Within hybrid DFT (HSE06), the Sc-Ta compound ScTa8 in I4/mmm, #139 is found to have a density of states within about 0.4 eV of the Fermi level of 1.114 states/eV per atom.
Within DFT (r2SCAN), IrCoZn6 in Pmm2 is found to have a lattice constant a of 4.214 Å, a lattice constant b of 5.225 Å, a lattice constant c of 4.757 Å, a density of 10.20 g/cm³, a mean distance to the nearest neighbour of 2.556 Å and a mean distance from Ir to its 12 nearest neighbours of 2.656 Å.
The (101) face of Mg-Pd-Ni compound Mg5Pd4Ni in P4/mmm, #123 (slab thickness = 11.8 Å) was studied in BEEF-vdW (remark: doubtful), where its work function equals 3.96 eV.
The Bi_Sn defect (site 1 of 2) in Au-Hf-Zr-Sn compound Au4Hf2ZrSn4 in Fmm2, #42 (1 out of 12) was studied in hybrid DFT (HSE06), where its computed widest gap near the Fermi level equals 0.590 eV and its computed gap between filled and empty levels equals 0.000 eV.
The Mn_Cu defect in tetragonal spinel GeCu2O4 (1 out of 8) was studied in r2SCAN+rVV10 (remark: not the ground state), where its net spin moment of the cell equals 10 μB and its largest spin moment on one atom equals 3.426 μB.
Within PBEsol+DMFT, the N_O defect (site 1 of 2) in nickel indium tantalum oxide (Ni2InTaO6) in R3, #146 (1 out of 24) is found to have a largest lasting moment of a d shell in the paramagnet of 1.873 μB and a largest instantaneous moment of a d shell of 1.911 μB.
the Pd-Fe-Cu-Ni compound PdFe2Cu2Ni2 in P-1, #2 was studied in DFT (LDA), where its density of states within about 0.4 eV of the Fermi level equals 0.859 states/eV per atom, its spin polarisation near the Fermi level equals -52.19 % and its largest spin moment on one atom equals 2.644 μB.
Within DFT (r2SCAN), the Sn_Sb defect in Cu2SrAsSb in P4/nmm, #129 (1 out of 8) is found to have a lattice constant a of 4.460 Å, a lattice constant c of 10.32 Å, a mean distance from the doped site to its 5 nearest neighbours of 2.626 Å and a change in volume per atom of -0.018 %.
The (11-20) face of strontium nickel germanide (SrNiGe2) in R-3m, #166 (slab thickness = 8.0 Å) was studied in DFT (r2SCAN), where its work function equals 3.48 eV.
Zr2SO3I4 in P1, #1 was studied in r2SCAN+D3(BJ), where its formation energy equals -1.59 eV per atom.
GaAlRh2Ir2Ca4 in C2, #5 was studied in HSE12s, where its density of states within about 0.4 eV of the Fermi level equals 0.338 states/eV per atom.
Within DFT (r2SCAN), the Pt_Si^{×} defect in PtSiSb in Pbca, #61 (calculated in a cell of 24 atoms) is found to have a computed gap between filled and empty levels of 0.000 eV.
Within PET-OMAD-S (machine-learned potential), a neutral Te vacancy (site 3 of 4) in MgHg4SeTe4 in Imm2 (30-atom cell, from the pure elements) is found to have a formation energy of 1.71 eV.
The (10-10) face of Y3CBi in P63/mmc, #194 (slab thickness = 5.8 Å) was studied in hybrid DFT (HSE06) (remark: doubtful: it includes the strain energy of another functional's geometry), where its surface energy equals 0.52 J/m².
The In_Zn defect (next to 4 Se) in Zn3HgSe2Te2 in P3m1, #156 (1 out of 12) was studied in MS-B86bl (remark: doubtful: the moment doesn't fit the electron count, so bands are partly filled on this k-mesh), where its net spin moment of the cell equals 0.673 μB and its largest spin moment on one atom equals 0.175 μB.
Within r2SCAN+SOC, the Al_Zn defect in Mg-Zn compound Mg3Zn2 in C2/m, #12 (1 out of 12) (remark: doubtful: it includes the strain energy of another functional's geometry) is found to have a substitution energy of 0.32 eV.
Within hybrid DFT (HSE06), hafnium zirconium gallium antimonide (HfZr5GaSb2) in Amm2, #38 is found to have a volume of 21.7 Å³ per atom.
Within DFT (r2SCAN), the (110) surface of SnGe5 in Cmc21 (12.3 Å film, hydrogen-capped) is found to have a surface energy relative to the bulk and H2 molecules of 0.386 J/m².
Within r2SCAN-L, the Pb_Ga defect (12-fold site) in La-Cu-Ga compound LaCu4Ga6 in P-6m2, #187 (1 out of 18) is found to have a density of states within about 0.4 eV of the Fermi level of 0.333 states/eV per atom.
Within BEEF-vdW, the (110) face of Ir-Ni-Zn compound IrNi4Zn5 in P4/mmm, #123 (slab thickness = 4.1 Å) (remark: doubtful) is found to have a density of states within about 0.2 eV of the Fermi level of 0.590 states/eV per atom.
Within PET-OMat-S (machine-learned potential), barium hafnium zirconium phosphide (Ba3HfZr2P6) in C2/m, #12 is found to have a bulk modulus of 73 GPa.
The Zr_Cr^{×} defect (11-fold site) in zirconium chromium phosphide (ZrCr6P4) in P-6m2, #187 (calculated in a cell of 33 atoms) was studied in DFT-PBEsol (remark: doubtful), where its density of states within about 0.4 eV of the Fermi level equals 0.900 states/eV per atom, its spin polarisation near the Fermi level equals 8.16 %, its net spin moment of the cell equals 4.178 μB and its largest spin moment on one atom equals 0.902 μB.
Within DFT (r2SCAN), the Pd-Cu-In compound Pd2CuIn3 in P4/mmm, #123 is found to have a volume of 17.2 Å³ per atom.
The (010) face of Zn3Hg2S4Se in Cm, #8 (slab thickness = 5.9 Å) was studied in HISS, where its computed smallest direct gap equals 2.947 eV.